| Crystal | System | Method | Effective coordination number of Be | d_mean(Be), bond length [Å] | Effective coordination number of Zr | d_mean(Zr), bond length [Å] | Effective coordination number of O | d_mean(O), bond length [Å] |
|---|---|---|---|---|---|---|---|---|
| beryllium-doped tetragonal ZrO2 (space group P42/nmc) with Be on 6.25% of its cation sites and compensating vacancies on 3.12% of its O sites | relaxed lattice parameters and positions (zero stress), one Zr30Be2O62 SQS, no configurational averaging | r2SCAN+rVV10 | 3.9 | 1.680 | 6.6 | 2.144 | 3.1 | 2.093 |
| Pca2₁ ZrO2 with 3.12% Be on cation sites, compensated by vacancies on 1.56% of O sites | (111) film, in-plane biaxial strain 0%, a single quasi-random Zr31BeO63 configuration | r2SCAN+rVV10 | 3.0 | 1.564 | 6.6 | 2.140 | 3.3 | 2.114 |